Simulation summary

| formula | theory | remark | bond dissociation energy at 0 K [eV] |
|---|---|---|---|
| gas-phase dissociation SiCpH → SiCp + H | B2GP-PLYP-D3(BJ)//ωB97X-D3(BJ) | not checked against measurements | 3.06 |
| the gas-phase dissociation SrCl → Sr + Cl | CCSD(T)//ωB97X-D3(BJ) | not checked against measurements | 4.16 |
| gas-phase bond fission of TiCl(NH2) yielding Ti(NH2) + Cl | PBE0-D3(BJ)//ωB97X-D3(BJ) | not checked against measurements | 4.99 |
| the gas-phase dissociation SiHFClI → SiHFI + Cl | B2GP-PLYP-D3(BJ)//ωB97X-D3(BJ) | not checked against measurements | 4.67 |